Calculated properties

Q: What does r2SCAN+rVV10 give for the ligand transfer F* + SiCl4 → Cl* + SiFCl3, which hands Cl to a top Al atom (originally bonded to 3 O and 3 F; already with 2 Cl in place of as many F) on fluorinated α-Al2O3(0001), with 15.3 F per nm² (1.37 nm² cell) (remark: not checked against measurements)?
A: The E_ads before reaction (negative = bound) is -0.35 eV.

Q: What does HSE06 on r2SCAN+rVV10 geometries give for polar orthorhombic (Pca21) HfO2 with Gd on 6.25% of the cation sites and compensating vacancies on 1.56% of the O sites ((111) film at -3% biaxial strain, one quasi-random Hf30Gd2O63 cell, uniform polarization reversal through the tetragonal structure) (remark: 4f levels left out)?
A: The theoretical band-gap energy (at the transition state) is 5.2 eV.

Q: What does r2SCAN give for vanadium (V, which isn't a vacancy) on Ga's site in zinc-blende GaP (F-43m) (in its lowest form at each charge) (remark: not checked against measurements)?
A: The relaxation volume of the defect with charge -1, electron chemical potential at the VBM is 2.7 Å3, the defect relaxation volume in charge state -1 at E_F = E_CBM is 5.8 Å3, the formation energy shift per percent of tensile biaxial (001) strain, q = -1, at E_F = E_V is -17 meV/%, the strain derivative of the defect formation energy for uniaxial stress along [110] (tensile strain positive), charge state -1, E_F at the VBM, minimum over defect orientations is -21 meV/% and the max ∂E_form/∂ε for [110] uniaxial stress, tension positive, maximum taken over orientations, charge state q = -1, ε_F = VBM is 4 meV/%.

Q: What does PBE0-D3(BJ)/SMD//B3LYP-D4 with 12 explicit outer waters give for the aqueous equilibrium [RuO(OH)4] + C6H8O7 ⇌ [RuO2(C6H6O7)(H2O)] + 2 H2O (ligand, in any protonation state: citrate) (remark: not checked against measurements, and ωB97M-V/SMD's mean absolute error on binding constants is 2.5 log units; a structure keeps a stray imaginary mode)?
A: The logarithm of the equilibrium constant (log_10 K) at 25 °C is 8.7.

Task: estimate the HISS result for a single arsenic vacancy near the interface of fully strained In0.5Ga0.5As on (001)-oriented InP (6.6 Å into the In0.5Ga0.5As from interface 1, at a site bonded to 2 Ga + 2 In, Fermi level at the VBM of In0.5Ga0.5As, against grey As) (remark: one site in one model; not checked against measurements).
Answer: ΔH_f (q = +3) 2.51 eV, ΔH_f (q = +2) 2.72 eV, ΔH_f (q = +1) 2.35 eV, ΔH_f (q = 0) 3.35 eV and ΔH_f (q = -2) 5.72 eV

Q: What does PBE0-D3(BJ) on r2SCAN+rVV10 geometries give for the reaction Si-O + NH3 → Si-NH2 + H-O of one molecule with one Si-O bond in a-La2Si2O7 (one typical bond, r(Si–O) = 1.61 Å, CN(attacked Si) = 4 O, CN(leaving O) = 1 Si + 2 La, θ at O = 95°, 139° relative to the bond) (remark: a learned potential made the glass)?
A: The theoretical electronic gap of the cell at k = 0 before the gas molecule enters is 6.96 eV and the theoretical E_g(Γ) of the cell in the reactant complex is 6.91 eV.

Q: What does PBEsol on r2SCAN+rVV10 geometries give for the 6-cation-layer free-standing (100) slab of α-PbO2-structured TiO2 (Pbcn) (indices for (a, b, c) = (4.5, 5.5, 4.9) Å, 1 H2O(ads) per 27 Å² on each side) (remark: not checked against measurements; these methods wrongly put other TiO2 phases below rutile)?
A: The ΔE vs. bulk rutile (P42/mnm) + free H2O at 0 K is 112.1 meV per cation and the excess energy of the underlying bulk polymorph over bulk rutile (P42/mnm) is -23.0 meV per cation.

Task: estimate the non-spin-polarized r2SCAN+rVV10//rev-vdW-DF2 in VASP result for the reaction HCOOH* → COOH* + H* on Ir(100) (remark: the same calculation in rev-vdW-DF2 missed its lab check; these minima needn't be the lowest).
Answer: activation barrier of the forward step, referenced to the local minimum just before the saddle point 0.087 eV and reverse activation barrier from the local minimum immediately after the transition state 1.169 eV